Computed values

Compound & Case & Theory & Remark & XPS chemical shift ΔE$_{b}$ of the O 1s level relative to its mean in the defect-free film [eV] \\
\hline
am-InGaZnO$_{4}$ & O atom (of a hydroxyl; neighbours Ga at 1.87 Å (which has 4 O), In at 2.27 Å (5 O); H at 0.993 Å; 0.99 Å from the defect) at an O vacancy holding two H (charge +2; as one H on metal and a hydroxyl; the missing O was bonded to 3 In and 1 Ga; nearest metals In at 2.1 Å, In at 2.2 Å, Ga at 2.3 Å, In at 2.4 Å and Ga at 3.4 Å) & r2SCAN ΔSCF & a learned potential made the glass; without the cell's charged background, about 0.2 eV higher per unit of positive charge & 1.29 \\